Simulation summary

When ordered Cs0.5Rb0.5F2 (space group I4_1/amd, #141) is calculated with r2SCAN meta-GGA, the formation energy per atom is -1.87 eV/atom.
We ran HSE06 hybrid DFT on CdSr4S5 (space group I4/m, #87) and found that its formation energy per atom is -1.93 eV/atom.
We ran r2SCAN meta-GGA on Al3Rh4Mg (space group I4/mmm, #139) and found that its formation energy per atom is -1.07 eV/atom.
We ran r2SCAN meta-GGA on Co6BGe2 (space group P-62m, #189) (remark: doubtful) and found that its formation energy per atom is -0.06 eV/atom.